Calculated properties

We ran DFT (PBEsol) on the band of the Si-O stretch of OH bonded to Si (4 modes per cell) at the reacting site after the step O-H* + MoO2Cl2 → O-MoO2Cl* + HCl on Si(111), with one OH on each top Si atom (1.2 nm² cell) (remark: not checked against measurements; an idealized termination; the product may have lower forms) and found that its IIR per cell (E ⊥ surface) is 43 km/mol.
When an O atom (bonded to 3 In and 1 Ga; 3.26 Å from the defect) at an O vacancy (charge 0; the missing O was bonded to 4 In; nearest metals In at 1.8 Å, In at 2.0 Å, In at 2.4 Å, In at 2.7 Å and In at 3.9 Å) in amorphous In-Ga-Zn-O (In:Ga:Zn = 10:1:1) is calculated with LAK on r2SCAN geometries (remark: such values missed their lab check; a learned potential made the glass), the ¹⁷O quadrupolar coupling constant C_Q is -2.18 MHz.
When the reaction Co(EtCp)2(g) + 2 SiH3CH3(g) → CoSi2(s) + 2 cyclo[C(CHCH3)CHCHCHCH](g) + 2/7 cyclo[C(CCH2)CHCHCHCH](g) + 43/7 H2(g) is calculated with rev-vdW-DF2 (remark: this method missed its lab check, putting depositions too far uphill), the ΔE_elec of reaction is 2.65 eV, the free energy change of the reaction at 200 °C, 1 bar of each gas is -1.22 eV, the free energy change of the reaction at 300 °C, 1 bar of each gas is -1.87 eV and the free energy change of the reaction at 400 °C, 1 bar of each gas is -2.53 eV.
When the gas-phase oxidative addition IrH(PF3)3 + HI → IrH2I(PF3)3 is calculated with PBE0-D3(BJ)//ωB97X-D3(BJ) (remark: the same calculation in ωB97M-V missed its lab check on transition metals' reaction enthalpies), the ΔH_rxn at 298 K is -167.8 kJ mol⁻¹.
We ran RPBE-D3//r2SCAN+rVV10 on atomic Cl adsorbed on 4H-SiC(0001), with one H on each top Si atom (coverage 1.02 per nm², reacted: HCl (with H from the surface, unbound)) (remark: not checked against measurements) and found that its reactive adsorption energy (against half a free Cl2 molecule) is 0.40 eV.
We ran HSE06-D3//r2SCAN+rVV10 on CO on the fully Ge–H terminated Ge(110) surface (coverage 0.74 per nm², intact) (remark: not checked against measurements) and found that its adsorption energy (negative if bound) is -0.13 eV.
When an In atom (bonded to 5 O; 3.69 Å from the defect) at an O vacancy holding one H (charge -1; as H on metal; the missing O was bonded to 2 In and 2 Ga; nearest metals In at 1.8 Å, Ga at 2.0 Å, In at 2.1 Å, Ga at 2.5 Å and Ga at 3.7 Å) in non-crystalline In-Ga oxide of metal composition In:Ga = 1:2 is calculated with HSE06 on r2SCAN geometries (remark: such values missed their lab check, which had only other elements; a learned potential made the glass; metals trap two of the electrons, and in HSE06 such forms are almost never as stable as charge +1), the ¹¹⁵In quadrupole coupling C_Q (eQV_zz/h) is 188 MHz.
We ran RPBE on nitrogen diffusion along the CSL heterointerface of Ir(111) and Ta-terminated TaN(0001) in the WC structure (matched at 16:13 surface cells, rotated by 13.9°, TaN strained by 2.7% and 2.7%) (remark: the same calculation in r2SCAN missed its lab check; an idealized interface) and found that its relative energy of substitutional N, referenced to the most stable N state there is 0.88 eV and its interstitial nitrogen energy relative to the most stable nitrogen state there is 0.00 eV.
We ran DFT (r2SCAN) on substitution of Si by Ag at the coincidence interface formed by the Si-terminated (111) surface of CoSi₂ and the Ta-terminated (0001) surface of WC-type TaN (substituting for Si 2.6 Å from the interface plane, one solute atom per 0.86 nm², matched at 7:12 surface cells, rotated by 10.9°, TaN strained by -2.2% and -2.2%) (remark: not checked against measurements; an idealized interface, with no sites tried inside the TaN) and found that its solute segregation energy, referenced to a substitutional site in bulk CoSi₂ (negative values favour segregation) is -0.50 eV.
We ran rev-vdW-DF2 on the band of the antisymmetric Mo-C stretch of C bonded to three Mo and O (mixed with the skeletal bend at C bonded to three Mo and O; one mode per cell) at the reacting site after the step CoCp(CO)2 → Co(C5H5)(CO)* + CO* on bare Mo(110) (1.1 nm² cell) (remark: such values missed their lab check in r2SCAN+rVV10; the product may have lower forms) and found that its harm. freq. is 316 cm⁻¹.
We ran DFT (r2SCAN) on an O atom (bonded to 2 Ga and 1 Zn; 2.63 Å from the defect) at an O vacancy holding two H (charge 0; as two H on metals; the missing O was bonded to 2 Ga and 1 Zn; nearest metals Ga at 1.7 Å, Zn at 2.6 Å, Ga at 2.6 Å, Ga at 3.1 Å and Ga at 3.1 Å) in amorphous In-Ga-Zn-O (In:Ga:Zn = 1:2:1) (remark: such values missed their lab check; a learned potential made the glass; includes a lasting rearrangement of the glass) and found that its ¹⁷O quadrupolar coupling constant C_Q is 5.65 MHz and its asymmetry parameter η of the electric field gradient tensor is 0.35.
When a Ga atom (bonded to 5 O; 3.83 Å from the defect) at interstitial H (charge -1; as H on metal; nearest metals Ga at 1.6 Å, Ga at 2.8 Å, Ga at 2.9 Å, Ga at 3.0 Å and Ga at 3.2 Å) in a-Ga₂O₃ is calculated with HSE06 on r2SCAN geometries (remark: such values missed their lab check; a learned potential made the glass; usually not the lowest form at this charge), the ⁷¹Ga quadrupole coupling C_Q (eQV_zz/h) is 22.0 MHz.